Formula, Space group, System, Theory, Result
CoPt₅, "P4/mmm, No. 123", -, r2SCAN, bulk modulus 253 GPa
HoPdGa₄, "Cmcm, No. 63", -, r2SCAN, volume per atom 17.8 Å³ per atom
Ca3V2O7, Cmc21, -, r2SCAN, ρ_calc 4.04 g/cm^3; energy above the convex hull of competing phases 6 meV atom⁻¹; atomization energy per atom 6.01 eV per atom
CoNi3Si4, Pm, (011) surface, r2SCAN, energy of adsorption of H₂O (r²SCAN meta-GGA) -0.66 eV; energy of adsorption of NH₃ (r²SCAN meta-GGA) -1.17 eV; adsorption energy of H₂O relative to that of NH₃ at the r²SCAN level 0.512 eV